Relaxed structures from a DFT study of the reaction Si-H* + W(NtBu)2(NMe2)2 → Si-NMe2* + WH(NtBu)2(NMe2) (ligand's swap with surface hydrogen) on Si(100)-(2×1), with one H on each dimer atom

They can include metastable forms, forms that only their symmetry keeps from distorting, and reference structures, such as a clean host or a free molecule. Many lattices were held, and may come from another functional. Learned potentials proposed many of the starting structures, and made any amorphous part.

A slab (12 C, 54 H, 4 N, 56 Si and 1 W atoms), relaxed in r2SCAN+rVV10 with the first 32 atoms held:
127
Lattice="10.8715 0 0 0 10.8715 0 0 0 32.5" pbc="T T F"
H 0.806 0.806 6.005
H 6.239 0.804 6
H 1.912 1.912 6.005
H 7.35 1.914 6
H 3.524 3.524 6.005
H 8.957 3.522 6
H 4.63 4.63 6.005
H 10.068 4.632 6
H 0.804 6.239 6
H 6.242 6.242 6.005
H 7.348 7.348 6.005
H 1.914 7.35 6
H 3.522 8.957 6
H 8.959 8.959 6.005
H 4.632 10.068 6
H 10.066 10.066 6.005
Si 0 0 6.928
Si 5.436 0 6.928
Si 2.718 2.718 6.928
Si 8.154 2.718 6.928
Si 0 5.436 6.928
Si 5.436 5.436 6.928
Si 2.718 8.154 6.928
Si 8.154 8.154 6.928
Si 4.077 1.359 8.287
Si 9.513 1.359 8.287
Si 1.359 4.077 8.287
Si 6.795 4.077 8.287
Si 4.077 6.795 8.287
Si 9.513 6.795 8.287
Si 1.359 9.513 8.287
Si 6.795 9.513 8.287
Si 8.131 0.022 9.643
Si 5.46 2.694 9.644
Si 10.847 2.742 9.639
Si 8.177 5.41 9.64
Si 2.695 5.458 9.641
Si 0.023 8.131 9.643
Si 5.415 8.178 9.639
Si 2.742 10.849 9.641
Si 1.358 1.361 10.908
Si 4.077 4.077 10.914
Si 6.797 6.795 10.909
Si 9.512 9.512 10.917
Si 6.798 1.358 11.085
Si 9.507 4.069 11.08
Si 1.359 6.793 11.079
Si 4.086 9.519 11.077
Si 10.87 0.008 12.224
Si 2.716 2.716 12.224
Si 5.437 5.44 12.223
Si 8.154 8.148 12.229
Si 5.445 0 12.489
Si 8.154 2.71 12.493
Si 10.865 5.428 12.471
Si 2.726 8.16 12.465
Si 9.59 1.271 13.739
Si 4.001 1.439 13.719
Si 1.424 3.996 13.71
Si 6.713 4.156 13.717
Si 4.156 6.73 13.709
Si 9.437 6.86 13.715
Si 6.884 9.431 13.728
Si 1.294 9.594 13.695
Si 2.217 0.501 14.934
Si 0.513 2.205 14.945
Si 4.898 3.259 14.917
Si 3.202 4.952 14.911
Si 7.646 5.937 14.94
Si 5.945 7.645 14.942
Si 10.398 8.642 14.91
Si 8.686 10.333 14.953
H 2.61 0.108 16.32
H 0.146 2.589 16.341
H 5.226 2.944 16.33
H 2.832 5.322 16.31
H 8.021 5.541 16.331
H 5.564 8.026 16.336
H 10.836 8.244 16.278
H 8.313 10.658 16.36
H 7.505 2.028 16.483
H 5.494 0.589 17.016
H 8.29 7.875 17.38
C 7.663 2.141 17.571
H 8.735 2.22 17.753
H 7.18 3.086 17.867
H 9.573 8.909 18.041
H 0.957 0.615 18.143
C 5.698 0.824 18.074
N 7.116 1.018 18.295
H 5.115 1.721 18.336
C 8.773 8.22 18.31
H 5.322 10.862 18.677
H 9.219 7.337 18.794
H 6.249 7.502 18.846
H 10.83 2.721 19.107
C 1.157 0.261 19.159
N 7.819 8.869 19.185
H 1.141 10.039 19.151
H 2.158 0.594 19.452
N 9.675 0.37 19.664
C 6.817 7.943 19.679
W 7.974 10.766 19.663
C 0.095 0.807 20.121
C 0.131 2.339 20.117
H 7.288 7.116 20.232
H 6.119 8.453 20.344
H 1.104 2.702 20.462
H 10.224 2.737 20.774
N 7.115 0.084 21.196
C 0.341 0.277 21.537
H 0.283 10.057 21.547
H 1.329 0.581 21.897
H 4.766 1.132 21.905
H 6.84 2.564 22.147
H 10.454 0.667 22.221
H 4.809 10.292 22.366
C 6.721 0.435 22.53
C 5.19 0.415 22.614
H 8.331 1.861 22.796
C 7.24 1.838 22.86
H 6.96 9.281 23.27
H 8.404 10.293 23.447
C 7.312 10.287 23.511
H 4.851 0.677 23.621
H 6.942 2.136 23.87
H 7.019 10.522 24.539

A slab (12 C, 54 H, 4 N, 56 Si and 1 W atoms), relaxed in r2SCAN+rVV10 with the first 32 atoms held:
127
Lattice="10.8715 0 0 0 10.8715 0 0 0 32.5" pbc="T T F"
H 0.806 0.806 6.005
H 6.239 0.804 6
H 1.912 1.912 6.005
H 7.35 1.914 6
H 3.524 3.524 6.005
H 8.957 3.522 6
H 4.63 4.63 6.005
H 10.068 4.632 6
H 0.804 6.239 6
H 6.242 6.242 6.005
H 7.348 7.348 6.005
H 1.914 7.35 6
H 3.522 8.957 6
H 8.959 8.959 6.005
H 4.632 10.068 6
H 10.066 10.066 6.005
Si 0 0 6.928
Si 5.436 0 6.928
Si 2.718 2.718 6.928
Si 8.154 2.718 6.928
Si 0 5.436 6.928
Si 5.436 5.436 6.928
Si 2.718 8.154 6.928
Si 8.154 8.154 6.928
Si 4.077 1.359 8.287
Si 9.513 1.359 8.287
Si 1.359 4.077 8.287
Si 6.795 4.077 8.287
Si 4.077 6.795 8.287
Si 9.513 6.795 8.287
Si 1.359 9.513 8.287
Si 6.795 9.513 8.287
Si 8.132 0.021 9.643
Si 5.467 2.688 9.637
Si 10.847 2.74 9.644
Si 8.177 5.411 9.641
Si 2.692 5.46 9.637
Si 0.019 8.135 9.639
Si 5.416 8.178 9.642
Si 2.739 10.85 9.645
Si 1.349 1.353 10.922
Si 4.081 4.071 10.893
Si 6.799 6.794 10.914
Si 9.514 9.516 10.92
Si 6.802 1.357 11.086
Si 9.503 4.07 11.083
Si 1.353 6.798 11.071
Si 4.088 9.522 11.079
Si 2.73 2.714 12.209
Si 5.431 5.429 12.209
Si 8.163 8.149 12.234
Si 10.858 0.001 12.253
Si 5.453 0 12.494
Si 8.155 2.706 12.499
Si 10.86 5.439 12.466
Si 2.72 8.162 12.454
Si 4.008 1.445 13.722
Si 1.437 4.006 13.672
Si 6.708 4.155 13.712
Si 4.145 6.725 13.678
Si 9.439 6.867 13.73
Si 6.883 9.417 13.735
Si 1.296 9.583 13.712
Si 9.568 1.261 13.774
Si 2.218 0.508 14.923
Si 0.536 2.227 14.904
Si 4.886 3.274 14.925
Si 3.192 4.963 14.897
Si 7.63 5.942 14.928
Si 5.918 7.629 14.929
Si 10.419 8.627 14.96
Si 8.683 10.281 15.007
H 6.854 1.38 15.694
H 6.037 10.74 16.207
H 2.582 0.143 16.327
H 0.255 2.675 16.3
H 5.207 2.955 16.348
H 2.811 5.341 16.291
H 8.004 5.513 16.301
H 5.459 7.998 16.298
H 10.85 8.21 16.323
H 8.004 8.396 16.391
C 6.797 0.605 16.473
H 8.961 1.918 16.693
N 8.118 10.835 16.65
H 10.039 0.61 17.256
C 9.011 0.975 17.251
H 6.501 1.079 17.41
H 6.396 5.554 18.076
W 7.961 8.935 18.102
H 4.509 0.595 18.232
H 8.828 5.284 18.218
H 8.702 1.154 18.284
H 1.292 9.431 18.398
H 3.864 9.827 18.395
H 5.663 7.072 18.633
N 7.762 7.061 18.646
C 6.489 6.381 18.796
H 9.819 6.654 18.755
N 9.531 9.299 18.845
N 6.466 9.624 18.781
C 8.864 6.15 18.896
C 4.285 10.672 18.947
H 0.89 7.87 19.132
H 0.226 0.676 19.226
C 0.994 8.941 19.329
H 3.524 0.173 19.641
H 6.481 1.321 19.66
C 5.545 10.229 19.703
H 6.403 5.951 19.806
C 10.545 9.529 19.84
H 8.809 5.761 19.925
C 10.731 0.154 20.113
H 1.792 9.082 20.065
H 4.645 8.342 20.3
C 6.199 0.56 20.393
H 9.787 0.61 20.423
C 5.154 9.189 20.765
H 7.101 0.243 20.923
H 0.591 0.298 20.914
H 9.987 7.761 20.973
H 5.51 1.017 21.11
C 10.125 8.831 21.141
H 6.047 8.817 21.276
H 9.179 9.246 21.5
H 4.481 9.633 21.505
H 0.016 8.969 21.915

A slab (12 C, 54 H, 4 N, 56 Si and 1 W atoms), relaxed in r2SCAN+rVV10 with the first 32 atoms held:
127
Lattice="10.8715 0 0 0 10.8715 0 0 0 32.5" pbc="T T F"
H 0.806 0.806 6.005
H 6.239 0.804 6
H 1.912 1.912 6.005
H 7.35 1.914 6
H 3.524 3.524 6.005
H 8.957 3.522 6
H 4.63 4.63 6.005
H 10.068 4.632 6
H 0.804 6.239 6
H 6.242 6.242 6.005
H 7.348 7.348 6.005
H 1.914 7.35 6
H 3.522 8.957 6
H 8.959 8.959 6.005
H 4.632 10.068 6
H 10.066 10.066 6.005
Si 0 0 6.928
Si 5.436 0 6.928
Si 2.718 2.718 6.928
Si 8.154 2.718 6.928
Si 0 5.436 6.928
Si 5.436 5.436 6.928
Si 2.718 8.154 6.928
Si 8.154 8.154 6.928
Si 4.077 1.359 8.287
Si 9.513 1.359 8.287
Si 1.359 4.077 8.287
Si 6.795 4.077 8.287
Si 4.077 6.795 8.287
Si 9.513 6.795 8.287
Si 1.359 9.513 8.287
Si 6.795 9.513 8.287
Si 8.128 0.021 9.64
Si 5.459 2.693 9.643
Si 10.85 2.742 9.64
Si 8.176 5.413 9.641
Si 2.693 5.457 9.639
Si 0.023 8.13 9.641
Si 5.414 8.181 9.64
Si 2.743 10.849 9.643
Si 1.36 1.361 10.914
Si 4.072 4.074 10.912
Si 6.797 6.801 10.911
Si 9.509 9.51 10.912
Si 6.791 1.351 11.082
Si 9.511 4.073 11.078
Si 1.361 6.795 11.077
Si 4.085 9.519 11.082
Si 10.863 0.005 12.219
Si 2.722 2.711 12.236
Si 5.428 5.445 12.211
Si 8.157 8.152 12.235
Si 8.15 2.709 12.474
Si 0 5.433 12.473
Si 2.724 8.159 12.469
Si 5.441 10.87 12.501
Si 9.582 1.275 13.724
Si 4.003 1.438 13.747
Si 1.43 4.001 13.712
Si 6.711 4.156 13.685
Si 4.157 6.729 13.714
Si 9.444 6.864 13.721
Si 6.882 9.429 13.74
Si 1.285 9.595 13.692
Si 2.191 0.505 14.933
Si 0.498 2.214 14.931
Si 4.922 3.264 14.925
Si 3.211 4.948 14.922
Si 7.651 5.916 14.918
Si 5.957 7.627 14.943
Si 10.393 8.654 14.925
Si 8.681 10.348 14.958
H 2.511 0.1 16.331
H 5.84 0.443 16.257
H 0.121 2.587 16.328
H 5.317 2.968 16.329
H 2.831 5.32 16.317
H 8.019 5.473 16.294
H 5.593 7.985 16.345
H 10.82 8.281 16.306
H 8.323 10.701 16.365
H 4.839 10.109 17.103
C 5.313 0.213 17.201
H 8.585 7.845 17.194
H 4.529 0.976 17.322
H 3.365 8.048 17.338
H 7.388 1.843 17.619
H 4.849 6.133 18.047
H 7.249 7.074 18.071
C 8.233 7.528 18.191
N 6.222 0.233 18.325
H 2.068 7.482 18.409
C 2.966 8.107 18.356
C 6.821 1.541 18.514
H 8.936 6.76 18.548
H 2.681 9.145 18.556
H 10.035 9.514 18.627
H 6.048 2.306 18.687
H 3.571 5.518 19.112
C 4.431 6.192 19.056
N 8.17 8.638 19.115
N 5.173 8.474 19.269
H 7.5 1.535 19.367
C 4.012 7.633 19.376
C 9.488 9.115 19.496
W 6.513 9.597 19.549
H 5.19 5.853 19.766
H 10.09 8.295 19.916
H 9.407 9.904 20.245
C 3.428 7.709 20.789
H 2.546 7.067 20.878
H 3.137 8.737 21.02
N 6.74 10.287 21.164
H 4.171 7.391 21.524
H 5.285 1.428 22.135
H 6.997 1.887 22.122
C 6.643 10.659 22.547
C 6.249 1.268 22.625
H 8.771 0.19 22.702
H 4.615 9.937 22.792
H 8.313 9.401 23.124
H 5.861 8.743 23.185
C 8.015 10.45 23.202
C 5.593 9.8 23.258
H 6.171 1.593 23.666
H 5.52 10.072 24.315
H 7.985 10.729 24.259

A slab (12 C, 54 H, 4 N, 56 Si and 1 W atoms), relaxed in r2SCAN+rVV10 with the first 32 atoms held:
127
Lattice="10.8715 0 0 0 10.8715 0 0 0 32.5" pbc="T T F"
H 0.806 0.806 6.005
H 6.239 0.804 6
H 1.912 1.912 6.005
H 7.35 1.914 6
H 3.524 3.524 6.005
H 8.957 3.522 6
H 4.63 4.63 6.005
H 10.068 4.632 6
H 0.804 6.239 6
H 6.242 6.242 6.005
H 7.348 7.348 6.005
H 1.914 7.35 6
H 3.522 8.957 6
H 8.959 8.959 6.005
H 4.632 10.068 6
H 10.066 10.066 6.005
Si 0 0 6.928
Si 5.436 0 6.928
Si 2.718 2.718 6.928
Si 8.154 2.718 6.928
Si 0 5.436 6.928
Si 5.436 5.436 6.928
Si 2.718 8.154 6.928
Si 8.154 8.154 6.928
Si 4.077 1.359 8.287
Si 9.513 1.359 8.287
Si 1.359 4.077 8.287
Si 6.795 4.077 8.287
Si 4.077 6.795 8.287
Si 9.513 6.795 8.287
Si 1.359 9.513 8.287
Si 6.795 9.513 8.287
Si 8.133 0.021 9.643
Si 5.461 2.692 9.64
Si 10.849 2.739 9.641
Si 8.178 5.411 9.642
Si 2.694 5.461 9.64
Si 0.023 8.13 9.641
Si 5.414 8.176 9.641
Si 2.743 10.848 9.642
Si 1.358 1.356 10.912
Si 4.079 4.077 10.905
Si 6.797 6.795 10.913
Si 9.514 9.51 10.916
Si 6.797 1.357 11.081
Si 9.51 4.071 11.08
Si 1.359 6.797 11.079
Si 4.082 9.514 11.081
Si 2.72 2.721 12.215
Si 5.438 5.432 12.221
Si 8.153 8.153 12.23
Si 0.003 10.866 12.23
Si 8.154 2.711 12.486
Si 10.868 5.433 12.472
Si 2.721 8.157 12.475
Si 5.444 10.87 12.484
Si 9.588 1.268 13.724
Si 4.003 1.443 13.705
Si 1.433 4 13.704
Si 6.717 4.153 13.719
Si 4.154 6.717 13.705
Si 9.437 6.865 13.715
Si 6.879 9.434 13.731
Si 1.292 9.589 13.724
Si 2.222 0.518 14.928
Si 0.506 2.212 14.921
Si 4.914 3.239 14.926
Si 3.214 4.936 14.923
Si 7.647 5.939 14.938
Si 5.935 7.641 14.933
Si 10.378 8.644 14.934
Si 8.679 10.344 14.954
H 2.644 0.161 16.312
H 0.11 2.616 16.301
H 5.264 2.882 16.329
H 2.839 5.31 16.32
H 8.035 5.545 16.324
H 5.524 8.022 16.315
H 10.754 8.252 16.325
H 8.344 10.681 16.368
H 7.894 2.161 16.655
H 6.136 0.523 16.943
H 0.712 10.386 17.733
C 7.94 2.292 17.75
H 7.606 7.895 17.788
C 6.196 0.658 18.036
H 8.963 2.556 18.024
H 7.279 3.138 17.999
H 1.017 2.028 18.146
H 5.439 1.41 18.31
N 7.526 1.081 18.431
H 5.937 10.583 18.514
H 2.238 10.13 18.605
H 7.169 6.409 18.656
C 7.204 7.501 18.726
C 1.153 10.216 18.72
H 9.912 7.778 18.759
H 6.183 7.876 18.844
H 2.485 1.733 19.096
C 1.394 1.805 19.147
H 0.765 9.272 19.109
C 0.79 0.494 19.663
N 10.231 0.637 19.726
H 9.512 6.328 19.702
C 9.504 7.423 19.708
H 1.129 2.635 19.807
W 8.517 0.23 19.907
C 8.081 7.952 19.898
N 8.079 9.388 19.932
H 10.151 7.774 20.517
H 2.41 0.098 21.058
C 1.321 0.201 21.071
H 7.475 6.339 21.22
C 7.499 7.433 21.218
H 6.48 7.803 21.358
H 0.884 10.146 21.453
N 7.95 0.975 21.629
H 9.357 2.534 21.601
H 1.055 1.013 21.753
H 6.494 10.386 22.023
H 8.109 7.771 22.06
C 8.523 2.179 22.206
H 7.773 2.982 22.268
C 6.87 0.447 22.442
H 6.036 1.162 22.504
H 8.886 1.985 23.226
H 7.215 0.255 23.47

A slab (12 C, 54 H, 4 N, 56 Si and 1 W atoms), relaxed in r2SCAN+rVV10 with the first 32 atoms held:
127
Lattice="10.8715 0 0 0 10.8715 0 0 0 32.5" pbc="T T F"
H 0.806 0.806 6.005
H 6.239 0.804 6
H 1.912 1.912 6.005
H 7.35 1.914 6
H 3.524 3.524 6.005
H 8.957 3.522 6
H 4.63 4.63 6.005
H 10.068 4.632 6
H 0.804 6.239 6
H 6.242 6.242 6.005
H 7.348 7.348 6.005
H 1.914 7.35 6
H 3.522 8.957 6
H 8.959 8.959 6.005
H 4.632 10.068 6
H 10.066 10.066 6.005
Si 0 0 6.928
Si 5.436 0 6.928
Si 2.718 2.718 6.928
Si 8.154 2.718 6.928
Si 0 5.436 6.928
Si 5.436 5.436 6.928
Si 2.718 8.154 6.928
Si 8.154 8.154 6.928
Si 4.077 1.359 8.287
Si 9.513 1.359 8.287
Si 1.359 4.077 8.287
Si 6.795 4.077 8.287
Si 4.077 6.795 8.287
Si 9.513 6.795 8.287
Si 1.359 9.513 8.287
Si 6.795 9.513 8.287
Si 8.129 0.021 9.641
Si 5.459 2.693 9.643
Si 10.85 2.741 9.64
Si 8.177 5.412 9.641
Si 2.693 5.458 9.64
Si 0.023 8.131 9.641
Si 5.414 8.181 9.64
Si 2.742 10.849 9.642
Si 1.36 1.361 10.913
Si 4.072 4.074 10.911
Si 6.797 6.801 10.909
Si 9.51 9.511 10.914
Si 6.792 1.353 11.082
Si 9.511 4.072 11.078
Si 1.36 6.795 11.078
Si 4.084 9.519 11.081
Si 10.865 0.006 12.22
Si 2.722 2.712 12.234
Si 5.428 5.446 12.21
Si 8.156 8.152 12.234
Si 5.441 -0.001 12.499
Si 8.152 2.709 12.476
Si 10.87 5.432 12.473
Si 2.724 8.159 12.468
Si 9.584 1.275 13.727
Si 4.004 1.438 13.743
Si 1.43 3.999 13.712
Si 6.71 4.157 13.685
Si 4.156 6.729 13.711
Si 9.441 6.863 13.72
Si 6.882 9.429 13.737
Si 1.286 9.595 13.694
Si 2.196 0.504 14.935
Si 0.501 2.213 14.935
Si 4.921 3.263 14.921
Si 3.211 4.947 14.919
Si 7.646 5.919 14.92
Si 5.952 7.631 14.942
Si 10.391 8.652 14.921
Si 8.68 10.346 14.955
H 2.529 0.101 16.332
H 5.811 0.417 16.257
H 0.126 2.587 16.331
H 5.311 2.965 16.325
H 2.833 5.316 16.314
H 8.015 5.477 16.296
H 5.581 7.996 16.339
H 10.814 8.276 16.302
H 8.321 10.691 16.364
C 5.359 0.231 17.248
H 8.62 7.75 17.235
H 4.875 10.126 17.228
H 4.588 1.003 17.397
H 7.471 1.851 17.421
H 3.423 7.878 17.733
H 7.183 7.166 18.099
C 8.21 7.506 18.23
N 6.354 0.288 18.296
H 4.312 6.47 18.339
C 6.985 1.592 18.375
H 6.242 2.377 18.588
H 8.81 6.671 18.627
C 3.561 7.222 18.598
H 10.196 9.322 18.582
H 2.613 6.712 18.798
N 8.261 8.647 19.118
H 7.74 1.608 19.161
H 2.824 9.773 19.292
N 5.254 8.679 19.511
C 9.623 9.009 19.469
W 6.683 9.718 19.591
C 4.008 8.031 19.822
H 10.148 8.149 19.913
C 2.954 9.098 20.143
H 9.628 9.828 20.189
H 1.989 8.633 20.369
H 4.959 6.346 20.798
C 4.199 7.099 21.022
H 3.267 9.692 21.006
N 7.036 10.494 21.141
H 3.262 6.589 21.265
H 4.525 7.669 21.894
H 7.151 2.149 21.971
H 5.473 1.585 22.056
C 6.943 0.056 22.506
C 6.459 1.51 22.524
H 9.046 0.586 22.593
H 4.968 10.093 22.815
H 8.693 9.797 23.107
C 8.336 10.83 23.139
H 6.294 8.998 23.245
C 5.96 10.038 23.272
H 6.388 1.881 23.551
H 8.311 0.288 24.182
H 5.881 10.354 24.317

A slab (12 C, 54 H, 4 N, 56 Si and 1 W atoms), relaxed in r2SCAN+rVV10 with the first 32 atoms held:
127
Lattice="10.8715 0 0 0 10.8715 0 0 0 32.5" pbc="T T F"
H 0.806 0.806 6.006
H 6.239 0.804 6
H 1.912 1.912 6.006
H 7.35 1.914 6
H 3.524 3.524 6.006
H 8.957 3.522 6
H 4.63 4.63 6.006
H 10.068 4.632 6
H 0.804 6.239 6
H 6.242 6.242 6.006
H 7.348 7.348 6.006
H 1.914 7.35 6
H 3.522 8.957 6
H 8.959 8.959 6.006
H 4.632 10.068 6
H 10.066 10.066 6.006
Si 0 0 6.928
Si 5.436 0 6.928
Si 2.718 2.718 6.928
Si 8.154 2.718 6.928
Si 0 5.436 6.928
Si 5.436 5.436 6.928
Si 2.718 8.154 6.928
Si 8.154 8.154 6.928
Si 4.077 1.359 8.287
Si 9.513 1.359 8.287
Si 1.359 4.077 8.287
Si 6.795 4.077 8.287
Si 4.077 6.795 8.287
Si 9.513 6.795 8.287
Si 1.359 9.513 8.287
Si 6.795 9.513 8.287
Si 8.129 0.025 9.641
Si 5.463 2.691 9.639
Si 10.849 2.741 9.643
Si 8.178 5.413 9.642
Si 2.696 5.458 9.641
Si 0.02 8.133 9.641
Si 5.413 8.177 9.643
Si 2.741 10.849 9.642
Si 1.358 1.358 10.915
Si 4.081 4.071 10.906
Si 6.797 6.796 10.915
Si 9.509 9.516 10.915
Si 6.796 1.358 11.084
Si 9.512 4.076 11.082
Si 1.357 6.796 11.074
Si 4.077 9.513 11.082
Si 10.865 0.003 12.23
Si 2.725 2.714 12.221
Si 5.44 5.428 12.218
Si 8.15 8.16 12.232
Si 8.155 2.716 12.486
Si 0 5.44 12.476
Si 2.712 8.154 12.475
Si 5.438 10.87 12.485
Si 9.589 1.285 13.731
Si 4.003 1.434 13.721
Si 1.444 4.004 13.7
Si 6.719 4.152 13.72
Si 4.15 6.709 13.697
Si 9.438 6.877 13.717
Si 6.869 9.437 13.733
Si 1.275 9.588 13.715
Si 2.203 0.508 14.925
Si 0.523 2.221 14.921
Si 4.929 3.226 14.934
Si 3.225 4.93 14.928
Si 7.646 5.949 14.926
Si 5.932 7.629 14.92
Si 10.36 8.666 14.945
Si 8.656 10.371 14.956
H 2.534 0.133 16.329
H 0.205 2.621 16.32
H 5.314 2.847 16.325
H 2.836 5.321 16.314
H 8.019 5.614 16.329
H 5.526 7.943 16.317
H 10.743 8.284 16.337
H 8.272 10.759 16.348
H 5.578 10.474 16.435
H 8.566 2.597 16.489
H 4.631 0.758 17.397
H 7.398 3.533 17.446
C 5.124 10.658 17.425
C 8.371 3.041 17.481
H 4.362 9.878 17.58
H 9.147 3.804 17.651
H 3.326 3.002 17.782
H 5.113 4.818 17.815
H 7.232 8.948 17.845
H 10.082 0.937 17.899
N 8.393 2.048 18.534
N 6.108 10.626 18.486
C 6.648 9.298 18.711
C 9.72 1.51 18.768
H 10.442 2.321 18.947
C 3.201 3.126 18.862
C 4.962 4.923 18.893
H 5.837 8.571 18.873
H 2.409 3.861 19.033
H 4.206 5.696 19.062
N 5.527 2.6 19.236
H 2.888 2.167 19.284
H 5.904 5.248 19.343
W 6.775 1.356 19.404
C 4.516 3.587 19.505
H 9.714 0.848 19.636
H 7.3 9.297 19.587
N 7.239 0.847 21.035
C 4.324 3.747 21.016
H 3.553 4.493 21.232
H 4.022 2.794 21.458
H 5.259 4.063 21.484
H 8.124 9.556 22.325
H 9.351 10.834 22.397
C 7.308 0.692 22.461
H 5.662 10.151 22.51
H 8.639 2.385 22.712
H 5.18 0.966 22.757
C 8.38 10.515 22.784
H 6.92 2.783 22.869
C 5.946 0.221 22.985
C 7.68 2.033 23.101
H 8.467 10.371 23.865
H 5.98 0.072 24.068
H 7.757 1.936 24.188

A slab (2 C, 29 H, 1 N and 56 Si atoms), relaxed in r2SCAN+rVV10 with the first 32 atoms held:
88
Lattice="10.8715 0 0 0 10.8715 0 0 0 32.5" pbc="T T F"
H 0.806 0.806 6.005
H 6.239 0.804 6
H 1.912 1.912 6.005
H 7.35 1.914 6
H 3.524 3.524 6.005
H 8.957 3.522 6
H 4.63 4.63 6.005
H 10.068 4.632 6
H 0.804 6.239 6
H 6.242 6.242 6.005
H 7.348 7.348 6.005
H 1.914 7.35 6
H 3.522 8.957 6
H 8.959 8.959 6.005
H 4.632 10.068 6
H 10.066 10.066 6.005
Si 0 0 6.928
Si 5.436 0 6.928
Si 2.718 2.718 6.928
Si 8.154 2.718 6.928
Si 0 5.436 6.928
Si 5.436 5.436 6.928
Si 2.718 8.154 6.928
Si 8.154 8.154 6.928
Si 4.077 1.359 8.287
Si 9.513 1.359 8.287
Si 1.359 4.077 8.287
Si 6.795 4.077 8.287
Si 4.077 6.795 8.287
Si 9.513 6.795 8.287
Si 1.359 9.513 8.287
Si 6.795 9.513 8.287
Si 8.13 0.023 9.643
Si 5.46 2.693 9.641
Si 10.848 2.74 9.64
Si 8.176 5.415 9.642
Si 2.695 5.458 9.641
Si 0.022 8.13 9.641
Si 5.415 8.177 9.641
Si 2.741 10.848 9.64
Si 1.358 1.358 10.911
Si 4.078 4.075 10.912
Si 6.8 6.801 10.917
Si 9.511 9.51 10.913
Si 6.793 1.357 11.083
Si 9.508 4.073 11.077
Si 1.359 6.794 11.078
Si 4.082 9.517 11.076
Si 2.718 2.716 12.225
Si 5.439 5.435 12.222
Si 8.154 8.162 12.24
Si 0.001 10.867 12.223
Si 8.153 2.713 12.483
Si 10.869 5.429 12.472
Si 2.724 8.155 12.468
Si 5.441 10.866 12.486
Si 9.591 1.275 13.718
Si 4.001 1.435 13.719
Si 1.43 3.998 13.712
Si 6.717 4.154 13.72
Si 4.156 6.722 13.706
Si 9.441 6.862 13.714
Si 6.888 9.454 13.742
Si 1.291 9.587 13.706
Si 2.209 0.505 14.933
Si 0.507 2.208 14.934
Si 4.911 3.242 14.929
Si 3.214 4.942 14.92
Si 7.646 5.946 14.934
Si 5.943 7.649 14.927
Si 10.391 8.638 14.923
Si 8.708 10.363 14.986
H 7.966 1.963 16.136
H 2.586 0.125 16.326
H 0.127 2.587 16.328
H 5.262 2.899 16.337
H 2.842 5.317 16.317
H 8.02 5.568 16.331
H 5.548 8.001 16.324
H 10.8 8.249 16.307
N 8.43 10.841 16.625
C 7.754 1.221 16.913
H 6.661 1.098 16.973
H 8.72 8.915 17.423
C 8.205 9.848 17.663
H 7.135 9.624 17.796
H 8.1 1.629 17.871
H 8.594 10.213 18.622

A slab (2 C, 29 H, 1 N and 56 Si atoms), relaxed in r2SCAN+rVV10 with the first 32 atoms held:
88
Lattice="10.8715 0 0 0 10.8715 0 0 0 32.5" pbc="T T F"
H 0.806 0.806 6.005
H 6.239 0.804 6
H 1.912 1.912 6.005
H 7.35 1.914 6
H 3.524 3.524 6.005
H 8.957 3.522 6
H 4.63 4.63 6.005
H 10.068 4.632 6
H 0.804 6.239 6
H 6.242 6.242 6.005
H 7.348 7.348 6.005
H 1.914 7.35 6
H 3.522 8.957 6
H 8.959 8.959 6.005
H 4.632 10.068 6
H 10.066 10.066 6.005
Si 0 0 6.928
Si 5.436 0 6.928
Si 2.718 2.718 6.928
Si 8.154 2.718 6.928
Si 0 5.436 6.928
Si 5.436 5.436 6.928
Si 2.718 8.154 6.928
Si 8.154 8.154 6.928
Si 4.077 1.359 8.287
Si 9.513 1.359 8.287
Si 1.359 4.077 8.287
Si 6.795 4.077 8.287
Si 4.077 6.795 8.287
Si 9.513 6.795 8.287
Si 1.359 9.513 8.287
Si 6.795 9.513 8.287
Si 8.13 0.024 9.642
Si 5.46 2.693 9.641
Si 10.848 2.74 9.64
Si 8.175 5.415 9.642
Si 2.695 5.458 9.641
Si 0.022 8.13 9.64
Si 5.415 8.177 9.641
Si 2.741 10.849 9.64
Si 1.358 1.358 10.912
Si 4.077 4.075 10.912
Si 6.799 6.801 10.917
Si 9.511 9.511 10.912
Si 6.792 1.357 11.083
Si 9.508 4.073 11.077
Si 1.359 6.794 11.077
Si 4.081 9.517 11.076
Si 2.718 2.716 12.226
Si 5.438 5.435 12.223
Si 8.153 8.163 12.238
Si 0 10.867 12.223
Si 8.152 2.714 12.482
Si 10.869 5.43 12.471
Si 2.724 8.156 12.468
Si 5.44 10.867 12.486
Si 9.589 1.275 13.716
Si 3.999 1.435 13.722
Si 1.429 3.998 13.712
Si 6.716 4.154 13.721
Si 4.155 6.722 13.706
Si 9.44 6.864 13.712
Si 6.887 9.454 13.741
Si 1.291 9.586 13.706
Si 2.205 0.505 14.934
Si 0.503 2.209 14.933
Si 4.909 3.244 14.93
Si 3.211 4.943 14.92
Si 7.647 5.947 14.933
Si 5.942 7.649 14.926
Si 10.39 8.638 14.922
Si 8.707 10.363 14.985
H 7.919 1.952 16.112
H 2.58 0.124 16.329
H 0.124 2.59 16.326
H 5.257 2.901 16.34
H 2.838 5.319 16.316
H 8.024 5.572 16.33
H 5.548 8.002 16.322
H 10.799 8.247 16.305
N 8.428 10.844 16.623
C 7.724 1.213 16.896
H 6.634 1.064 16.956
H 8.735 8.926 17.436
C 8.204 9.852 17.663
H 7.136 9.613 17.784
H 8.058 1.639 17.851
H 8.575 10.228 18.625
